DFT results

regular Zn atom (as a self-trapping site) near the interface of amorphous HfO2 on amorphous InGaZn4O7, z = 6.8 Å into a-InGaZn₄O₇ (z = 0 at interface 1), bonding neighbors: 4 O | HISS (remark: one site in one model; shallow levels aren't counted) | stable charge across the gap of amorphous InGaZn4O7 0.00 e
W-on-Zn substitutional defect near the amorphous Al₂O₃/amorphous InGaZn₄O₇ heterointerface, 6.9 Å from interface 1 on the amorphous InGaZn₄O₇ side | TASK (remark: one site in one model; shallow levels aren't counted) | stable charge across the gap of amorphous InGaZn4O7 4 e